Computed values

Crystal; Symmetry; System; Theory; Energy of the cheapest swap of two unlike atoms [eV]
tetragonal Mn4RuSiB2; I4/mcm; elements: metals; DFT (r2SCAN); -0.01
tetragonal NbCu4Si2; P42/mnm; elements: metals; DFT (r2SCAN); 1.76